DFT results

substitutional N at the O site in an amorphous HfO2 stack between TiN(001) electrodes with 5.2 extra O/nm², distance to the outermost electrode plane 2.1 Å, interface 1, neighbours: 1 Hf, 1 Ti, sheet density 8.6×10¹³ cm⁻² by PBEsol (remark: one site in one model; not checked against measurements) -> formation energy at the electrode's Fermi level (against N2 molecules and O2 molecules) 4.07 eV